{"formula": "amorphous silicon oxycarbide with 9% C and no H (modelled as Si42C10O64)", "case": "reaction Si-O + H2S → Si-SH + H-O of one molecule with one Si-O bond, at one 1.67 Å bond picked as typical, with the attacked Si bonded to 3 O and 1 C, and the leaving O to 2 Si at an angle of 131° to the bond, in the product", "xc": "r2SCAN+rVV10", "remark": "the glass is a bond-switching model", "Bader charge of the attacked Si [e]": 3.01, "Bader charge of the leaving O [e]": -1.46, "Bader charge of the molecule's S [e]": -0.67, "Bader charge of the transferred H [e]": 0.64}
{"formula": "Ru", "sg": "P63/mmc, no. 194", "case": "substrate-free layer, 1.17 nm thick, parallel to the (10-10) plane, 10-atomic-layer film at 300 K, current flow parallel to [0001], two Ru-terminated surfaces with a first interlayer distance of 0.78 Å as cleaved, 8.7 H adatoms per nm² in an ordered array on the upper one", "xc": "r²SCAN", "remark": "not checked against measurements; magnetic here, unlike the bulk, perhaps spuriously; functionals differ widely on its moments", "ballistic conductance per width [G₀/nm]": 13.6, "ballistic conductance per cross-sectional area [×10¹⁵ S/m²]": 0.898, "ratio to the bulk's ballistic conductance per area": 0.535, "ratio to the bulk's conductivity (at the same constant relaxation time)": 0.306, "share of the ballistic conductance in the better-conducting spin channel [%]": 51, "ratio to the clean film's ballistic conductance (along the same crystal direction)": 0.837}